According to LAK, MgCu4In [F-43m, cubic] (r2SCAN-optimized geometry) has a product of bulk resistivity and electron mean free path, ρ₀λ, for constant mean free path of 8.54 ×10⁻¹⁶ Ω m².
According to ωB97M-V//ωB97X-D3(BJ), gaseous Cu(acac) (name: (acetylacetonato)copper) has a Cu(3d) character of the hole left by vertical ionisation of 53 %, an O(2p) character of the hole left by vertical ionisation of 37 %, a C(2p) character of the hole left by vertical ionisation of 6 % and an RMS radius of the vertically ionized orbital of 1.6 Å.
According to r2SCAN, an In atom (with a share of the trapped electrons; neighbours O at 2.13, 2.13, 2.22 and 2.31 Å; nearest metal Ga at 2.57 Å; 3.84 Å from the defect) at interstitial H (charge -1; as a hydroxyl; nearest metals Zn at 2.4 Å, Zn at 2.6 Å, Ga at 2.7 Å, In at 2.8 Å and In at 2.8 Å) in amorphous In-Ga-Zn oxide (In:Ga:Zn = 4:2:3) (remark: not checked against measurements; a learned potential made the glass; metals trap two of the electrons, and in HSE06 such forms are almost never as stable as charge +1; without the cell's charged background, about 0.2 eV higher per unit of positive charge; with the core hole its sign may differ) has an initial-state In 1s core-level binding energy shift relative to the In average in the defect-free film of 0.12 eV and an initial-state contribution to the In 1s binding energy shift, referenced to the same atom with no defect present of 0.00 eV.
At the HISS level, the (B_Si + V_Si) complex in 4H-silicon carbide (Si(h)–Si(h) pair, M = 2 μB (q = -1), M = 3 μB (q = -2), metastable at q = -1) (remark: may be a broken-symmetry spin state; the spin is unsure; the pair isn't bound at some charges; such values missed their lab check) shows a vertical photoluminescence energy for electron capture at charge -1 of 1.21 eV, a vertical photoionization energy for electron emission from charge state -2 of 1.76 eV, an Eem for hole capture at q = -2 (vertical, if radiative) of 1.92 eV and a vertical absorption energy for exciting a valence band electron to the defect at charge -1 of 2.47 eV.
According to PBE0-D3(BJ)//ωB97X-D3(BJ), gaseous BMe(NH2)2 (name: diamino(methyl)borane) has a vertical ionization energy of 9.01 eV.
According to rev-vdW-DF2, Ta(N(CH3)2)3* on Si-terminated TaSi2(10-12) (remark: this method missed its lab check) has a formation energy w.r.t. Ta(s) + CH4(g) + NH3(g) + H2(g) of 2.50 eV.
At the ωB97M-V//r2SCAN+rVV10 level, the reaction O-H* + Mo(NtBu)2(NMe2)2 → O-Mo(NtBu)2(NMe2)* + HNMe2 (Mo(NtBu)2(NMe2)2 = bis(tert-butylimido)bis(dimethylamido)molybdenum) at a full inhibitor layer of acetylacetone (enol) (bound by Hacac + OH* → C5H7O2* + H2O; 3.6 per nm²), less one molecule per cell, on amorphous Al2O3 with 7.2 OH per nm² (1.11 nm² cell) (remark: not checked against measurements; one patch of a glass that a learned potential made; the slab has a lower form) shows an energy of the adsorbed products relative to the separated reactants of 0.19 eV and a ΔE_rxn (separated reactants → separated products) of 0.28 eV.
At the PBE0-D3(BJ)//ωB97X-D3(BJ) level, the gas-phase ligand exchange Rh(CH2CHCH2)(CO)2 + SiH3N(CH3)2 → Rh(N(CH3)2)(CO)2 + SiH3CH2CHCH2 (remark: not checked against measurements) shows a molar reaction enthalpy ΔrH at T = 298 K of 138.1 kJ/mol.
At the r2SCAN on r2SCAN+rVV10 geometries level, the reaction Si-O + HF → Si-F + H-O of one molecule with one Si-O bond in amorphous SiO2 of ordinary density, built by bond switching (at one 1.61 Å bond picked as typical, with the attacked Si bonded to 4 O, and the leaving O to 2 Si at an angle of 141° to the bond) (remark: not checked against measurements; the glass is a bond-switching model) shows a pre-reactive complex energy relative to the separated reactants (free molecule and empty glass) of -0.20 eV.
At the HSE06 level, the (Ti_Hf + V_O) complex in ferroelectric orthorhombic hafnia (lowest-energy configuration for each charge state) (remark: its two charges lie on unlike sites or axes; not checked against measurements) shows an E(-1/+1) - E_VBM of 4.23 eV, a pressure coefficient of the (+1/-1) transition level relative to the valence band maximum of 1 meV/GPa and a d(EC − ET)/dp, +1/-1 level of 8 meV/GPa.
At the DD-RSH-CAM level, Si on In's site in InAl7N8 [Cm] (an ordered alloy) shows a nearest-neighbour Si–N distance, charge state +1 of 1.77 Å and a magnitude of the Si displacement from its lattice site for defect charge +1 of 0.03 Å.
According to harmonic transition-state theory on rev-vdW-DF2, the reaction NH3* + O* → NH2* + OH* on Ni/Si-terminated NiSi(111) (remark: this method missed its lab check on barriers) has a log10 of the forward rate coefficient in s⁻¹ per surface site at 200 °C, for unit coverages of the reactants of 6.8, a log10 of the forward rate coefficient in s⁻¹ per surface site at 300 °C, for unit coverages of the reactants of 7.7, a log10 of the forward rate coefficient in s⁻¹ per surface site at 400 °C, for unit coverages of the reactants of 8.4 and a log10(k_rev/s⁻¹) at 300 °C, per site at unit coverages of 6.1.
According to r2SCAN, Sc2Os5B4 [Pbam, orthorhombic] (with b the longest axis and c the shortest) has a unit-cell edge length a of 8.511 Å, a b lattice parameter of 10.105 Å and a c of 3.012 Å.
At the rev-vdW-DF2//r2SCAN+rVV10 level, the reaction O-H* + Ru(EtCp)2 → O-Ru(EtCp)* + EtCpH (Ru(EtCp)2 = bis(ethylcyclopentadienyl)ruthenium) at a full inhibitor layer of (dimethylamino)trimethylsilane (bound by SiMe3(NMe2) + H* → SiC3H9* + C2H7N; 2.0 per nm²), less one molecule per cell, on β-Si3N4(0001) surface terminated with 6.0 OH nm⁻² and 6.0 NH nm⁻² (in-plane cell area 1.50 nm²) (remark: not checked against measurements; the slab has a lower form) shows an energy of the adsorbed products relative to the separated reactants of 0.15 eV and a ΔE_rxn (separated reactants → separated products) of 1.72 eV.
At the optB88-vdW//rev-vdW-DF2 level, the reaction SiHI* → SiI* + H* on Si-terminated ZrSi2(021) (axes c < a < b) (remark: the same calculation in rev-vdW-DF2 missed its lab check) shows an ETS − EIS, with the adsorbed reactant as initial state of 0.32 eV.
According to B3LYP-D4/C-PCM, the first intermediate in the aqueous cleavage of the Hf-O bond of Hf(OH)3-OAl(OH)2(H2O) (a cluster model of doped or mixed HfO2) by H3PO4 (3 further explicit waters, etchant at 1 mol/L, a path on which the metal first binds the new group; at this point: with the bond whole and a new group other than water on the metal) has a Hf–O(leaving group) distance of 2.167 Å.
At the r2SCAN level, W at the coincidence interface of Cu(111) with β-Si3N4(0001) (most stable site, one solute atom per 0.50 nm², matched at 9:1 surface cells, rotated by 0°, Si3N4 strained by -0.3% and -0.3%) (remark: an idealized interface, with no sites tried inside the Si3N4) shows a shortest W–N interatomic distance involving the solute of 1.96 Å, a shortest W–Cu interatomic distance involving the solute of 2.49 Å, a shortest W–Si interatomic distance involving the solute of 2.58 Å, a Bader charge of the W solute of 0.83 e, a Hirshfeld magnetic moment of the W solute of 0.00 μ_B and a Voronoi atomic volume of segregated W of 12.6 Å³.
According to r2SCAN, B2 rhodium aluminide (r2SCAN-optimized geometry) has a Sharvin conductance per unit area through the (001) plane of 0.470 ×10¹⁵ S/m², a Sharvin conductance per unit area through the (110) plane of 0.413 ×10¹⁵ S/m² and a Sharvin conductance per unit area through the (111) plane of 0.420 ×10¹⁵ S/m².
According to r2SCAN+rVV10, a C atom (bonded to H and 2 O) of intact adsorbed HCOOH on bare Cu(111) (coverage 1.14 per nm²) has a C–H bond length of 1.10 Å, a shortest C–O bond of 1.22 Å, a longest C–O bond length of 1.31 Å and a vertical position with respect to the top non-H surface atom prior to adsorption of 3.1 Å.
According to RPBE + transition-state theory with r2SCAN vibrations, interstitial Si in CoSi2 [Fm-3m] (remark: the same calculation in r2SCAN missed its lab check on diffusion in compounds; its lowest form is Si on Co's site plus Co interstitial; the vibrations may not be converged with the k-points) has a base-10 logarithm of the defect diffusivity in cm²/s at 300 °C of -22.9.
At the binary-encounter-Bethe (BEB) theory on Hartree-Fock orbitals with an ωB97M-V threshold level, gaseous GeCl2(thf) (name: dichloro(tetrahydrofuran)germanium) (remark: not checked against measurements) shows a maximum of the total ionization cross section σ_ion(E) for electron collisions of 20.4 Å² and an energy of the electron-impact ionisation cross-section maximum of 73 eV.
According to PBEsol on r2SCAN+rVV10 geometries, the 180° domain wall on the (11-20) plane in wurtzite Al0.750Mg0.125Ti0.125N (armchair inversion domain boundary, single random configuration of 240 sites) (remark: not checked against measurements) has an EDW of 247 mJ/m² and a mean domain-wall motion barrier (rigid planar wall, one step) of 197 mJ/m².
At the PBEsol on HSE06 geometries level, the (O_N + V_Ga) complex in hexagonal gallium nitride (charge -1, spin 1/2, about C1 symmetry, nucleus: Ga with 4 N at 1.92 to 1.95 Å, 1.93 Å from the atom with the most spin) shows a CQ(⁶⁹Ga) of -10.2 MHz and a Voronoi spin population of the atom of 0.001 electrons.
At the scalar-relativistic r2SCAN level, the He–Tc pair (neutral atoms, isolated) (zero of energy at infinitely separated atoms, lowest electronic state obtained) (remark: not checked against measurements; r2SCAN's free Tc atom has a configuration that isn't the lowest in CCSD(T)) shows a V(r = 0.6 Å) of 118.1 eV, a V(r = 0.7 Å) of 70.04 eV, a V(r = 0.8 Å) of 43.07 eV, a V(r = 0.9 Å) of 26.97 eV, a V(r = 1 Å) of 16.97 eV and a V(r = 1.1 Å) of 10.70 eV.